DFT-PBEsol run on PbSi₂N₄ (space group Cc) finished: density = 6.407 g/cm³, mean distance to the nearest neighbour = 1.784 Å, lattice constant a = 6.656 Å, lattice constant b = 10.07 Å, lattice constant c = 5.865 Å, β of the conventional cell = 122.6 °
PET-MAD-S 1.6 (machine-learned potential) run on TiSi2-type RuAl₂, +2% uniaxial deformation along [100], cell otherwise fixed finished: lowest optical phonon at the zone centre (negative if imaginary) = 115.9 cm⁻¹